At the PBEsol level, MoHfGe [Pnma] (under biaxial strain of +4.5% in the (100) plane, other dimensions fixed) shows a density of states within about 0.4 eV of the Fermi level of 0.529 states/eV per atom, an energy relative to the unstrained cell of 81.78 meV/atom and a mean in-plane stress, positive in tension of 15.60 GPa.
According to r²SCAN, GaInMg2Sr [Fmm2] has a density of states within about 0.4 eV of the Fermi level of 0.467 states/eV per atom and a highest zone-centre vibration of the computed cell of 244.8 cm⁻¹.
At the mBEEF level, Pd2CuIn [I4/mmm] shows a density of states within about 0.4 eV of the Fermi level of 0.256 states/eV per atom.
At the PBEsol level, GaMo6Ge [Pm-3] shows a density of states within about 0.4 eV of the Fermi level of 0.460 states/eV per atom, a shear modulus (Hill average) of 129.3 GPa, a Young's modulus (Hill average) of 331.6 GPa, a highest zone-centre vibration of the computed cell of 278.7 cm⁻¹, an energy of mixing from Mo3Ge and Mo3Ga in the Pm-3n structure of -7.524 meV/atom and a Poisson's ratio (Hill average) of 0.282.
At the LAK level, AlZr2C [C2/m] shows a density of states within about 0.4 eV of the Fermi level of 0.327 states/eV per atom.
According to r2SCAN+D3(BJ), ordered Hf0.75Zr1.25Al [Cm] has a density of states within about 0.4 eV of the Fermi level of 0.636 states/eV per atom and an energy of mixing from Zr2Al and Hf2Al in the P-62m structure of 4.264 meV/atom.
At the r²SCAN level, Sn3Si4 [R-3m] shows a density of states within about 0.4 eV of the Fermi level of 0.039 states/eV per atom.
At the r²SCAN level, VMo2AlC2 [P63/mmc] shows a density of states within about 0.4 eV of the Fermi level of 0.607 states/eV per atom.
According to BEEF-vdW, WScCa2O6 [C2/m] has a density of states within about 0.4 eV of the Fermi level of 0.412 states/eV per atom.
According to r²SCAN, Rb2KWS4 [I-42m] has a density of states within about 0.4 eV of the Fermi level of 0.562 states/eV per atom and a highest zone-centre vibration of the computed cell of 430.1 cm⁻¹.
According to LDA, Pd3Zr3TiHf2Mg3 [Cmm2] has a density of states within about 0.4 eV of the Fermi level of 0.653 states/eV per atom.
According to rMS-RPBEl, NbTa2CN2 [Pm] has a density of states within about 0.4 eV of the Fermi level of 0.240 states/eV per atom.